First-principles data

r2SCAN+rVV10 predicts that YRuSi (space group P4/nmm) has a DOS within ~0.2 eV of E_F of 0.589 states/eV per atom. GGA-PBEsol gives CoTe (space group P63/mmc) a DOS within ~0.2 eV of E_F of 0.800 states/eV per atom, an average Fermi velocity of 3.744 10⁵ m/s, a G_Hill of 58.71 GPa, a Hill Young's modulus E_H of 153.9 GPa, an elastic stiffness coefficient c11 of 219.0 GPa and an elastic stiffness coefficient c12 of 99.42 GPa. GGA-PBEsol predicts that MnCuP4 (space group P2/m) has a DOS within ~0.2 eV of E_F of 0.358 states/eV per atom. r2SCAN+SOC gives WNi4 (space group I4/m) a DOS within ~0.2 eV of E_F of 0.863 states/eV per atom.